GGA-PBEsol gives orthorhombic Pb2BiTaO6 in No. 38 a conduction-band effective mass of 0.52 m_e.
GGA-PBE gives LaBiGa2O6 in P4/mmm (remark: doubtful) a conduction-band effective mass of 0.43 m_e.
GGA-PBE predicts that a 2D form of Hf3Se5S (in-plane εxx = εyy = +0.8%) has a conduction-band effective mass of 0.37 m_e.
MS2 predicts that orthorhombic MgCdZn2O4 in No. 38 ((001)-plane biaxial strain: +2.4%) has a conduction-band effective mass of 0.18 m_e.
GGA-PBE gives MgPbSe2 in R3m a conduction-band effective mass of 0.51 m_e.
LDA gives tetragonal Sr2HfSnO6 in No. 87 a conduction-band effective mass of 0.37 m_e.
GGA-PBEsol gives InAl6Sb5As2 in Imm2 a conduction-band effective mass of 0.10 m_e.
r²SCAN predicts that orthorhombic Sr2HfPbO6 in No. 25 has a conduction-band effective mass of 0.25 m_e.
GGA-PBE gives CuPt-ordered GaAlAs2 in No. 160 (+1.5% strain applied along the [0001] axis) a conduction-band effective mass of 0.05 m_e.
GGA-PBEsol gives tetragonal AlSc2InN4 in No. 139 a conduction-band effective mass of 0.28 m_e.
GGA-PBE gives monoclinic Au2Al2Se3Te in No. 5 a conduction-band effective mass of 0.13 m_e.
GGA-PBEsol predicts that orthorhombic ZnSnPAs in No. 24 has a conduction-band effective mass of 0.03 m_e.
PBEsol+D3 predicts that trigonal In4Ga4SSe7 in No. 156 ((0001)-plane biaxial strain: -1.5%) has a conduction-band effective mass of 0.13 m_e.
GGA-PBE gives orthorhombic Cd2ZnSeTe2 in No. 44 ((100)-plane biaxial strain: +1%) a conduction-band effective mass of 0.05 m_e.
r2SCAN+rVV10 predicts that monoclinic indium monosulfide (InS) in No. 12 ((001)-plane biaxial strain: +0.5%) has a conduction-band effective mass of 0.30 m_e. When unstrained InS (orthorhombic, Pnnm) is measured, the electron mass is 0.4 m_e.
GGA-PBE gives triclinic MoTe4Br in No. 2 (under 2 GPa pressure) a conduction-band effective mass of 0.37 m_e.